compound; space group; theory; harmonic mean of the directional hole effective masses [m_e]; median photon energy of the optical transitions [eV]
monoclinic TeSe3O8; Pm; r2SCAN+D3(BJ); 1.837; 7.073